Calculated properties

crystal  symmetry  case  functional  remark  result
MgZnO2  Pmc21  interstitial Ru, an ordered alloy  r²SCAN with HSE06 band edges  a lower state may be missing; an unsure finite-size correction  zero phonon line (electron capture at charge +3) 2.70 eV; relaxation energy (electron capture at charge +3) 0.96 eV; emission width at 300 K (electron capture at charge +3) 0.59 eV
ordered Mg₀.₅Zn₀.₅Se  P4̄m2, tetragonal  Li(Mg), an ordered alloy  r²SCAN+rVV10 with HSE06 band edges + a polaron self-interaction correction  a charge may not be stable; this method missed its lab check on levels  zero phonon line (electron capture at charge 0) 2.33 eV; relaxation energy (electron capture at charge 0) 0.47 eV; mean phonon energy (electron capture at charge 0) 28 meV; lower bound on the Huang Rhys factor (electron capture at charge 0) 16.7; classical barrier to nonradiative capture (electron capture at charge 0) 1.87 eV; emission width at 300 K (electron capture at charge 0) 0.38 eV